When Ce₂ZrO₆ (space group I4/mmm, no. 139) is calculated with LDA (VWN) (remark: doubtful: it includes the strain energy of another functional's geometry), the energy relative to the Immm structure is 6.18 meV/atom.
When NiCu2Al (space group F-43m) is calculated with DFT (PBE), the volume is 12.2 Å³/atom.
When SnCdO₂ (space group P4mm, no. 99) (in the SnZnO₂ lattice) is calculated with HSE06@PBE, the calculated band gap is 0.99 eV.
When HfVSe4 (space group P-3m1) (+1% biaxial strain in the (0001) plane) is calculated with PBE+D3(BJ), the calculated band gap is 0.00 eV.
When Na₃BiSe₃ (space group P2₁3, no. 198) is calculated with DFT (PBE), the formation energy is -0.85 eV/atom.
We ran rigid-ion Morse (force field) on Sn₃GeO₈ (space group Cmmm, no. 65) and found that its volume is 11.3 Å³/atom.
When MnTiO₂Br₂ (space group Pmm2, no. 25) (-1% (001) biaxial strain) is calculated with rev-vdW-DF2, the largest spin moment on one atom is 4.301 μB, the energy relative to the unstrained cell is 2.108 meV/atom and the mean in-plane stress, positive in tension is -1.741 GPa.
When WMoS₄ (space group P-3m1, no. 164) is calculated with GFN1-xTB (tight binding) (remark: doubtful: it relaxed to a cell whose proportions differ from the given one's by over 8%), the volume is 17.3 Å³/atom.
When CaMg₂Bi₂ (space group P-3m1, no. 164) is calculated with DFT (PBE), the calculated smallest direct gap is 0.432 eV.
Experimentally, Si0.5Ge0.5 (alloy, amorphous) has an optical gap of 1.45 eV (film, hydrogenated a-Si,Ge:H, about 50 at.% Ge, glow discharge, Tauc plot). When zinc-blende SiGe (space group F-43m, no. 216) (+0.5% (001) biaxial strain) is calculated with PBE0, the calculated band gap is 1.66 eV.
We ran DFT (PBE) on CdZn4S4Se (space group R3m) (+4.5% shear strain between [1-100] and [0001]) and found that its hole mass (harmonic mean over directions) is 0.414 m_e, its energy relative to the unstrained cell is 3.076 meV/atom and its shear stress is 1.000 GPa.
We ran PET-OMAD-S (machine-learned potential) on Ni3N4 (space group Fd-3m) (on the lattice of Ni3O4) and found that its shear modulus (Hill average) is 12.52 GPa, its Young's modulus (Hill average) is 36.77 GPa, its elastic constant C11 is 200.9 GPa, its elastic constant C12 is 196.5 GPa and its elastic constant C44 is 31.86 GPa.